DFT results

compound; symmetry; case; method; result
Mg2YSnN; P4/mmm; neutral N vacancy, 30-atom cell; r²SCAN; density of states within about 0.4 eV of the Fermi energy 0.181 states/eV per atom
Cr2Ti; No. 227; substitutional manganese on the chromium site (Mn_Cr), 1-in-16 replacement; HISS; density of states within about 0.4 eV of the Fermi energy 0.350 states/eV per atom
Ga2ZnSr2; No. 12; -; GGA-PBEsol; density of states within about 0.4 eV of the Fermi energy 0.618 states/eV per atom
ZrCuGe2; P4/nmm; Si substituting for Ge (4-fold site), 1 in 16; HSEsol; density of states within about 0.4 eV of the Fermi energy 0.305 states/eV per atom
SnPd2Sc2; No. 127; substitutional lead on the tin site (Pb_Sn), 1-in-6 replacement; HSE; density of states within about 0.4 eV of the Fermi energy 0.440 states/eV per atom
AgLa2Si; No. 11; -; GGA-PBEsol; density of states within about 0.4 eV of the Fermi energy 0.994 states/eV per atom
NbZrSe2Te2; No. 10; substitutional chlorine on the tellurium site (Cl_Te), 1-in-8 replacement; r2SCAN+D3(BJ)+SOC; density of states within about 0.4 eV of the Fermi energy 0.427 states/eV per atom
Mn4NbZr; No. 216; -; r2SCAN+rVV10; "density of states within about 0.4 eV of the Fermi energy 0.850 states/eV per atom; spin polarisation near the Fermi level 26.51 %; maximum spin magnetic moment on a single atom 1.988 Bohr magnetons"
Cr4Mo5; No. 139; substitutional tungsten on the molybdenum site (W_Mo) (14-fold site), dopant: W, 10%; r2SCAN+rVV10; density of states within about 0.4 eV of the Fermi energy 0.677 states/eV per atom
Y8Ge5Te; No. 82; neutral yttrium-on-germanium antisite (Y_Ge) (site 1 of 2), supercell size: 28 atoms; GGA-PBEsol; density of states within about 0.4 eV of the Fermi energy 0.799 states/eV per atom
CrMoWC3; No. 174; -; GGA-PBEsol; density of states within about 0.4 eV of the Fermi energy 0.266 states/eV per atom
RhLaSr2; No. 8; neutral rhodium vacancy defect (Vac_Rh), supercell size: 36 atoms; r2SCAN+SOC; density of states within about 0.4 eV of the Fermi energy 0.851 states/eV per atom